| Compound | Symmetry | System | Theory | Remark | Result |
|---|---|---|---|---|---|
| chalcopyrite zinc silicon arsenide | I-42d | interstitial silicon (Si<sub>i</sub>) | r2SCAN with HSE06 band edges | - | transition level below conduction band (-1/-2) 0.08 eV |
| barium antimonate | P-31m | oxygen monovacancy (V<sub>O</sub>) | DD-RSH-CAM | further charges may be stable | transition level below conduction band (0/-1) 0.76 eV; transition level below conduction band (-1/-2) 0.55 eV |
| rhombohedral barium titanate | - | interstitial nickel (Ni<sub>i</sub>) | r2SCAN with HSE06 band edges | further charges may be stable | transition level below conduction band (+1/0) 0.05 eV |
| NaBa3TaO6 | R-3c | Ta on Na's site | r2SCAN with HSE06 band edges | further charges may be stable | transition level below conduction band (+1/0) 0.59 eV |
| n = 2 Ruddlesden–Popper O<sub>7</sub>Sr<sub>3</sub>Ti<sub>2</sub> | - | antisite titanium on the strontium sublattice (Ti<sub>Sr</sub>), site 4e at 0 0 0.18 | r2SCAN with HSE06 band edges | further charges may be stable | transition level below conduction band (+2/+1) 0.22 eV |
| hafnium(IV) nitride | C2/m | interstitial nitrogen (N<sub>i</sub>) | r2SCAN with HSE06 band edges | further charges may be stable | transition level below conduction band (0/-1) 0.10 eV |
| SrTiO3 | P4mm | Ti on Sr's site | DD-RSH-CAM | further charges may be stable; By its imaginary polar vibration the perfect crystal would distort at 0 K, and these numbers are for the undistorted form | transition level below conduction band (+2/+1) 1.55 eV |
| bismuth silicon oxide | I23 | arsenic substituting for silicon (As<sub>Si</sub>) | r2SCAN with HSE06 band edges | - | transition level below conduction band (+1/-1) 0.56 eV |